Simulation summary

| Compound | Symmetry | Case | Method | Result |
|---|---|---|---|---|
| BaRuIrGe2 | I-4m2 | (100) surface, 8.5 Å film | HISS | electron affinity 3.68 eV |
| tetragonal AuGa2IrLa (100) surface | P4/nmm | 6.4 Å thick layer | DFT-PBEsol | surface energy 1.22 J/m2 |